Crystal & System & Functional & Remark & Activation energy of non-dissociative desorption at 250 °C (Arrhenius) [eV] & Base-10 logarithm of the Arrhenius A factor for non-dissociative desorption in s⁻¹ at 250 °C & log10 of the rate constant for non-dissociative desorption in s⁻¹ at 150 °C & log10 of the rate constant for non-dissociative desorption in s⁻¹ at 250 °C & log10 of the rate constant for non-dissociative desorption in s⁻¹ at 350 °C & log10 of the rate constant for non-dissociative desorption in s⁻¹ at 450 °C \\
\hline
a-SiO$_{2}$ slab with 4.1 surface OH per nm² & (cyclopentadienyl)indium adsorbed, supercell area of 1.45 nm² & transition-state theory on r²SCAN+rVV10 & not checked against measurements; one patch of a glass that a learned potential made; the reference surface relaxed to a lower form; the slab has a lower form & 0.73 & 15.9 & 7.2 & 8.9 & 10.0 & 10.8 \\